Simulation summary

TaNbPt<sub>2</sub> (C2/m), biaxially strained by +2.4% in the (001) plane by BEEF-vdW => D(E) averaged from about 0.2 eV below to about 0.2 eV above E<sub>F</sub> 0.930 states/eV per atom, strain-induced change in total energy 23.36 meV per atom, half-trace of the in-plane stress tensor (compression negative) 8.998 GPa
MnRuZn<sub>4</sub> (P4/mmm) by PBEsol+SOC => D(E) averaged from about 0.2 eV below to about 0.2 eV above E<sub>F</sub> 0.623 states/eV per atom, maximum local spin moment 2.634 μ_B, magnitude of the largest atomic orbital magnetic moment 0.013 μ_B